InGaZnO₄ (amorphous, low density, 5.24 g/cm³), O atom (bonded to 2 In, 1 Ga and 1 Zn at 1.89 to 2.21 Å), sample 1, generated by quenching, no defect introduced by HSE06 on r2SCAN geometries (remark: such values missed their lab check; a learned potential made the glass) => ¹⁷O quadrupolar coupling constant C_Q 2.26 MHz